Calculations on the (10-11) surface of trigonal Ga2 La1 Ni2 Sc1 (P-3m1) (outermost layer a half-occupied layer of Sc, subsurface Ni) with DFT-r2SCAN yield an E_vac − EF of 3.2 eV.

With DFT-r2SCAN, we obtain for the (100) surface of tetragonal Ag1 In5 La1 (P4/mmm) (outermost layer a half-occupied layer of In, subsurface LaAgIn2) a mean in-plane tensile surface stress of 1.1 N/m.